DFT results

formula & symmetry & functional & average volume per atom [A^3/atom] \\
\hline
Rb$_{2}$MnBr$_{6}$ & Fm-3m, No. 225 & r²SCAN+U+rVV10 & 30.3 \\